First-principles data

Compound, Symmetry, System, Method, Remark, Result
tantalum antimonide Ta3Sb2, #166, -, DFT (r2SCAN), -, density of states within about 0.2 eV of the Fermi level 0.549 states/eV per atom
MoZn6, Fm-3m, -, DFT (PBEsol), -, density of states within about 0.2 eV of the Fermi level 0.731 states/eV per atom; shear modulus (Hill average) 49.86 GPa; Young's modulus (Hill average) 130.1 GPa; elastic constant C11 148.8 GPa; elastic constant C12 92.45 GPa; elastic constant C44 73.05 GPa
TiWAl6, C2/m, "+1% uniaxial strain along [100], other dimensions held", LAK, -, density of states within about 0.2 eV of the Fermi level 0.182 states/eV per atom
α-MoB, -, at 2 GPa, SCAN+rVV10, -, density of states within about 0.2 eV of the Fermi level 0.302 states/eV per atom
Nb2AlC MAX phase, -, -, r2SCAN+rVV10, -, density of states within about 0.2 eV of the Fermi level 0.365 states/eV per atom
vanadium tungsten tantalum carbide VWTa2C4, #166, -, SCAN, -, density of states within about 0.2 eV of the Fermi level 0.346 states/eV per atom
strontium bismuth oxide Sr3BiO6, #148, +1% uniaxial strain along [0001], OFR2, "doubtful: the average over energy may be far from the value at the Fermi level itself, and can even change the other way", density of states within about 0.2 eV of the Fermi level 1.195 states/eV per atom
kotulskite (PdTe), P63/mmc, -, SCAN, -, density of states within about 0.2 eV of the Fermi level 0.479 states/eV per atom; mean Fermi velocity 6.263 10⁵ m/s